Calculated properties

hexagonal WSTe in P-6m2, (0001) biaxial strain, ε = +2.4%; PET-MAD-S 1.6+D3(BJ) (machine-learned potential); lowest optical phonon frequency at Γ (imaginary shown as negative): 18.99 cm^-1
rhombohedral Ag<sub>3</sub>Cu<sub>3</sub>Al<sub>2</sub> in R-3m; PET-OMat-S (machine-learned potential); lowest optical phonon frequency at Γ (imaginary shown as negative): 52.41 cm^-1